Computed values

Ti2VMoC4 (space group R3m) / r2SCAN+SOC / density of states within about 0.4 eV of the Fermi energy 0.415 states/eV per atom
Ca2SrTe3 (space group Immm) / r2SCAN+D3(BJ) / directionally averaged hole effective mass (harmonic mean) 0.355 m0
MnMo3Ru2 (space group P4/mmm) / HISS / density of states within about 0.4 eV of the Fermi energy 0.565 states/eV per atom / spin polarization near the Fermi level 0.68 % / max. atomic spin moment m_s 4.142 Bohr magnetons
PbPd9Sn2 (space group P-3m1) / LDA / density of states within about 0.4 eV of the Fermi energy 0.436 states/eV per atom / enthalpy of mixing ΔH_mix from the Pm-3m end members Pd3Sn and Pd3Pb 2.082 meV atom⁻¹
AuPdTi3Zr (space group I4/mmm) / HSE06 (remark: doubtful: it relaxed to a cell whose proportions differ from the given one's by over 8%) / density of states within about 0.4 eV of the Fermi energy 0.471 states/eV per atom / enthalpy of mixing ΔH_mix from the P4/mmm end members Zr4PdAu and Ti4PdAu 36.30 meV atom⁻¹
Ag7AuHf2 (space group Amm2) / PET-MAD-S 1.6 (machine-learned potential) / E_f 0.00 eV atom⁻¹
NiSTe (space group P3m1) / HSE06+D3(BJ) / calculated band gap 0.00 eV
RaAgPoF (space group P4/nmm), (100) surface, 9.4 Å film / r2SCAN / conduction band minimum below the vacuum level 2.71 eV
F6MoZn (space group C2/m), 2D sheet, 1 layer / HSE03 / valence band maximum below the vacuum level 7.61 eV
GeIrP (space group Pmn2_1), neutral Ge-on-Ir antisite defect, 24-atom cell, from the pure elements / LDA (remark: doubtful: it includes the strain energy of another functional's geometry) / formation energy E_f 3.22 eV
wurtzstannite Cu2Se4SiZn / GW (G0W0@r2SCAN) / calculated maximum gap around the Fermi energy 1.198 eV / calculated ε(lowest unoccupied) − ε(highest occupied) 1.198 eV [measured: band gap 2.2 eV (wurtz-stannite, 300 K, indirect)]
CuS8Sc5 (space group F-43m), neutral Cu-on-S antisite defect (next to 1 Cu and 3 Sc), 28-atom cell / r2SCAN / calculated maximum gap around the Fermi energy 1.349 eV / calculated ε(lowest unoccupied) − ε(highest occupied) 0.000 eV
AlCNZr3 (space group P-3m1), neutral vacant Zr site (next to 3 C), 36-atom cell / HSEsol / density of states within about 0.4 eV of the Fermi energy 0.348 states/eV per atom
KNb2O6Sr (space group Cmmm) / PBEsol / density of states within about 0.4 eV of the Fermi energy 0.177 states/eV per atom
HfMoN2 (space group Pnma), (010) surface, 7.5 Å film / r2SCAN / ⟨d_NN⟩ 2.070 Å / film thickness t from the outermost nuclear positions 6.042 Å / shortest interatomic distance d_min 1.974 Å
CaCu2O4 (space group Pmna), S substituting for O (site 1 of 2), 6.25% S / HSE06 / calculated maximum gap around the Fermi energy 2.370 eV / calculated ε(lowest unoccupied) − ε(highest occupied) 2.370 eV